Simulation summary

r2SCAN run on Cu1 F6 Mg1 Rh1 (space group P42nm), calculated at 300 K finished: κph = 3.1 W m-1 K-1, isotopically pure lattice thermal conductivity = 3.1 W m-1 K-1, lattice thermal conductivity κL for 100 nm grains = 2.6 W m-1 K-1, lattice thermal diffusivity = 1.0 mm²/s, volumetric heat capacity at constant volume = 2.99 MJ/(m³ K), heat-capacity-weighted anharmonic phonon linewidth as a percentage of frequency = 3.6
r2SCAN+rVV10 run on Ag1 P2 Se6 Y1 (space group P-31c) finished: rms displacement of Ag along c at 298 K = 0.331 Å, rms thermal displacement of Ag atoms normal to the c axis at 298 K = 0.271 Å, rms displacement of Y along c at 298 K = 0.142 Å, rms thermal displacement of Y atoms normal to the c axis at 298 K = 0.112 Å, rms displacement of P along c at 298 K = 0.121 Å, rms thermal displacement of P atoms normal to the c axis at 298 K = 0.108 Å